The (114) surface of NbPd2Pt intermetallic [I4/mmm, no. 139] was studied in r2SCAN meta-GGA, where its surface energy γ equals 2.1 J/m2.
Within r²SCAN+rVV10, BaZn2Sb2 [Pnma] is found to have a magnetization M of 0.0 μB per atom.
Aluminum at an interstitial site in zinc zirconium nitride ZnZr8N4 [I4/m, no. 87] was studied in r2SCAN meta-GGA (remark: with one Zn atom pushed out of its site), where its intercalation voltage for one added Al atom equals -0.11 V and its excess volume of the cell with one added Al atom over the pristine cell equals 19.3 Å³.
the lanthanum copper chromium oxide La8Cu7CrO24 [Pm-3m, no. 221] was studied in r²SCAN+U, where its volume per atom equals 11 Å3/atom.
Within HSE06 under pressure (with r²SCAN's cells and pressures), the magnesium mercury zinc sulfide MgHgZn2S4 [I-42m, no. 121] is found to have a HSE06 volume deformation potential of the minimum direct band gap of -3.67 eV.
Rb7O3F [Cmcm, no. 63] was studied in r2SCAN meta-GGA, where its magnetization M equals 0.0 μB per atom.
Within r2SCAN meta-GGA, the (11-20) surface of KCa(CO3)F [P-6m2, no. 187] is found to have a surface energy γ of 0.5 J/m2.
Gd7BiNb8O32 [C2] was studied in r2SCAN meta-GGA (remark: the magnetic order is undecided), where its largest site-resolved magnetic moment equals 6.88 Bohr magnetons, its J_s equals 0.13 T and its lowest energy among non-FM spin configurations, referenced to FM equals -1 meV per magnetic atom.
Ba3Er2O5I2 [I4/mmm, no. 139] was studied in r2SCAN meta-GGA, where its formation energy per atom equals -3.1 eV/atom.
MoRu3 intermetallic [P-6m2, no. 187] was studied in r2SCAN meta-GGA, where its formation energy per atom equals 0.1 eV/atom.
Within HSE06 hybrid DFT, YCu4Rh3(SO4)8 [C2/m] is found to have a magnetization M of 0.0 μB per atom.
thortveitite-type Mg2As2O7 was studied in r2SCAN meta-GGA, where its D_calc equals 3.97 g/cm3, its formation energy ΔE_cp relative to the most competing phases equals -3 meV atom⁻¹ and its cohesive energy (E_coh) equals 4.69 eV/atom. As measured, Mg2As2O7 (C2/m) has a density of 4.004 g/cm³ (thortveitite type, X-ray density).
Magnesium at an interstitial site in indium aluminum nitride In3AlN4 [Cm, no. 8] was studied in r2SCAN meta-GGA (remark: may include the filling of a band), where its E_b of one added Mg atom equals -2.09 eV and its intercalation voltage for one added Mg atom equals -1.04 V.
the scandium zirconium germanide Sc3ZrGe3 [R3c, no. 161] was studied in r2SCAN meta-GGA (remark: the magnetic order is undecided), where its magnetization M equals 0.1 μB per atom.
The (010) surface of CuAsTe [Pnma, no. 62] was studied in DFT (PBEsol), where its surface energy γ equals 0.4 J/m2.
Within HSE06+D3, In4Sb3As [P-43m] is found to have a formation energy per atom of -0.1 eV/atom.
Within r²SCAN+rVV10, the (10-3) surface of RbAlI3 [P21/c] is found to have a surface energy γ of 0.2 J/m2.
RuSbS [P2_1/c, no. 14] was studied in r²SCAN+rVV10, where its magnetization M equals 0.0 μB per atom.
the bismuth indium selenide Bi2In4Se9 [P2_1/m, no. 11] was studied in HSE06+D3, where its calculated E_g (direct) equals 1.83 eV, its calculated band gap including spin-orbit coupling equals 1.54 eV, its D_calc equals 6.84 g/cm3 and its formation energy ΔE_cp relative to the most competing phases equals -6 meV atom⁻¹.
The (100) surface of SrMgSn [Pnma] was studied in r2SCAN meta-GGA, where its surface energy γ equals 0.7 J/m2.
CuSbS [Pnma, no. 62] was studied in HSE06 hybrid DFT, where its calculated E_g (direct) equals 0.65 eV and its calculated band gap including spin-orbit coupling equals 0.58 eV.
ZrNiAl intermetallic [P-62m, no. 189] was studied in r2SCAN meta-GGA, where its r.m.s. velocity on the Fermi surface equals 3.92 10⁵ m/s, its plasma frequency for light polarized along a equals 1.13 eV, its b-axis plasma frequency equals 1.13 eV and its plasma frequency along the c axis equals 4.66 eV.
Rh3ZnAl2 intermetallic [P4/mmm, no. 123] was studied in r2SCAN meta-GGA, where its bulk modulus B_0 equals 209 GPa.
the barium gallium nitride BaGaN [P4/nmm, no. 129] was studied in HSE06 hybrid DFT, where its calculated energy gap equals 0.0 eV.